Computed values

* ionizing electron–BH3(CO) collision producing BH3 + CO⁺ + 2e in the gas phase: r2SCAN-D4//ωB97X-D3(BJ) (remark: not checked against measurements) 0 K thermochemical threshold energy 15.32 eV
* gas-phase dissociative electron attachment e⁻ + GeCl2(SMe2) → GeCl(SMe2)⁻ (as loosely held pieces) + Cl: ωB97M-V//ωB97X-D3(BJ) (remark: not checked against measurements) 0 K thermochemical threshold energy 3.31 eV